Calculated properties

Task: estimate the PBE result for PbGaTi$_{6}$ (space group P$\bar{6}$m2, hexagonal) (+3% uniaxial strain along [11-20], other dimensions held).
Answer: energy relative to the unstrained structure 6.775 meV per atom and σ$_{uniaxial}$ (tensile > 0) 3.953 GPa

Q: What does PBE give for Al$_{7}$As$_{4}$Sb$_{3}$ (space group R3m, rhombohedral) (-4.5% biaxial strain in the (0001) plane)?
A: The energy relative to the unstrained structure is 46.35 meV per atom and the direction-averaged in-plane stress σ$_{ip}$ (positive for tension) is -6.642 GPa.

Task: estimate the PET-OMat-S (machine-learned potential) result for MgZn4S5 (space group R3m) (+3% biaxial strain in the (0001) plane, other dimensions held).
Answer: energy relative to the unstrained structure 17.06 meV per atom and direction-averaged in-plane stress σ$_{ip}$ (positive for tension) 4.108 GPa

Q: What does PBEsol give for Al$_{4}$PSb$_{3}$ (space group P$\bar{4}$m2, tetragonal) (+4.5% shear strain between [001] and [110])?
A: The energy relative to the unstrained structure is 6.705 meV per atom and the stress in shear is 1.779 GPa.

Task: estimate the PBEsol result for ZnCa$_{2}$O$_{3}$ (space group Immm, orthorhombic) (+1.2% biaxial strain in the (001) plane).
Answer: energy relative to the unstrained structure 2.857 meV per atom and direction-averaged in-plane stress σ$_{ip}$ (positive for tension) 3.038 GPa

Q: What does PET-OMat-S (machine-learned potential) give for InYBa$_{2}$Se$_{5}$ (space group Cmc2$_{1}$, orthorhombic) (+4.5% biaxial strain in the (001) plane, other dimensions held)?
A: The energy relative to the unstrained structure is 27.18 meV per atom and the direction-averaged in-plane stress σ$_{ip}$ (positive for tension) is 2.788 GPa.

Q: What does PBE give for MgZnO2 (space group P4/mmm) (-1.5% uniaxial strain along [110])?
A: The energy relative to the unstrained structure is 1.402 meV per atom and the σ$_{uniaxial}$ (tensile > 0) is -3.219 GPa.

Q: What does PBE give for rock-salt YN (space group Fm-3m) (+1.6% uniaxial strain along [110])?
A: The energy relative to the unstrained structure is 3.168 meV per atom and the σ$_{uniaxial}$ (tensile > 0) is 4.543 GPa.